First-principles data

formula  space group  system  theory  remark  result  expt.
ZnTe  -  +0.8% uniaxial strain along [111]  r2SCAN meta-GGA  -  strain energy per atom 0.468 meV/atom; uniaxial stress (+ tensile, − compressive) 0.657 GPa  -
ZrKF5  Immm  -  r2SCAN+D3(BJ)-ATM  -  minimum optical phonon frequency ω_min at the Γ point (imaginary modes negative) 21.12 cm-1; average ε_∞ 1.878; directionally averaged long-wavelength refractive index 1.371  -
Al2Te3  Imm2  -  HSE06 hybrid DFT  -  calculated band gap 1.78 eV  Al2Te3 (phase not stated): band gap = 2.5 eV
Mg2Cu3Bi  R-3m  -  HISS  -  volume 18.6 Å^3/atom  -
NbAg  P4/nmm  -  revTPSS  -  DOS within ~0.2 eV of E_F 0.753 states/eV per atom  -
AlCr3  Pm-3n  -  HSEsol  -  volume 11.3 Å^3/atom  -
BaMg2O3  Immm  -2.25% biaxial strain in the (010) plane, other dimensions held  HSEsol  -  calculated minimum direct energy gap 4.996 eV  -
La3YO  Pm-3m  at 1.5 GPa  r2SCAN+SOC  -  volume 27.2 Å^3/atom  -
ordered Zn0.5Hg0.5S  Pmn21  +1.5% biaxial strain in the (001) plane, other dimensions held  PET-OMAD-S (machine-learned potential)  -  strain energy per atom 4.751 meV/atom; mean in-plane stress (negative in compression) 2.119 GPa  -
BaAsH  P21/m  -  PET-OMat-S (machine-learned potential)  -  compression modulus 28 GPa  -
AgSrBa2  P4mm  on the lattice of Ba2SrZn  HSEsol+SOC  -  calculated band gap 0.00 eV  -
InAl3N4  P3m1  -  r2SCANh  -  calculated minimum direct energy gap 2.513 eV  -
ordered Mo0.5W0.5NbS2Se2  Pmm2  -  PET-MAD-S 1.6 (machine-learned potential)  doubtful: it includes the strain energy of another functional's geometry  E_form -0.97 eV atom⁻¹  -
La2Rh3Pt  R-3m  -  r2SCAN meta-GGA  -  E_form -0.87 eV atom⁻¹  -
GaCo3Sc2  R-3m  -0.5% uniaxial strain along [1-100]  TASK  -  DOS within ~0.2 eV of E_F 1.139 states/eV per atom  -
Sn2Ti3Zr3P  P-62m  on the lattice of Zr3Ti3Ge2P  DFT (PBEsol)  doubtful  phonon-limited in-plane resistivity ρ_ab at 300 K 81.30 micro-ohm cm; phonon-induced electrical resistivity in the c direction at 300 K 18.37 micro-ohm cm; e-ph coupling constant 0.141; electron mean free path at 300 K 10.11 nm  -
FrNa3I4  Cmmm  -  r2SCAN meta-GGA  -  volumetric mass density 4.032 g/cm^3; average nearest-neighbor distance 3.327 Å; lattice parameter a 9.952 Å; lattice constant b 13.84 Å; lattice parameter c 4.783 Å; average Na-site bond length (6 nearest neighbors) 3.376 Å  -
Cu3VS3Se  R3m  -  r2SCAN meta-GGA  -  minimum optical phonon frequency ω_min at the Γ point (imaginary modes negative) 87.43 cm-1; directionally averaged lattice thermal conductivity κ_L at 300 K 8.750 W m-1 K-1; κ_L perpendicular to c at 300 K 8.424 W m-1 K-1; c-axis component of the lattice thermal conductivity tensor at 300 K 9.403 W m-1 K-1; average lattice thermal conductivity of the isotopically pure crystal at 300 K 8.954 W m-1 K-1  -
PdCs2Se2  Immm  -  r2SCAN meta-GGA  without LO-TO splitting  top zone-centre optical mode 227 cm-1  -
Ti2S  P63/mmc  on the lattice of Zr2S  r2SCAN+SOC  -  DOS within ~0.2 eV of E_F 0.934 states/eV per atom  -
BeZnSnSiP4  I-4  -  DFT (PBEsol)  doubtful  average ε_∞ 11.06; directionally averaged long-wavelength refractive index 3.326  -
TiCo2Pt  P4/mmm  -  mBEEF  doubtful  DOS within ~0.2 eV of E_F 0.373 states/eV per atom; Fermi velocity averaged over the Fermi surface 3.878 10⁵ m/s; spin polarisation in the vicinity of the Fermi level -85.82 %; largest single-site spin moment (m_max) 1.433 Bohr magnetons  -
GaCdAsS  R3m  +2% biaxial strain in the (0001) plane, other dimensions held  HSE06 hybrid DFT  -  calculated band gap 1.19 eV  -
ScCd2  P6/mmm  -  BEEF-vdW  -  compression modulus 58 GPa  -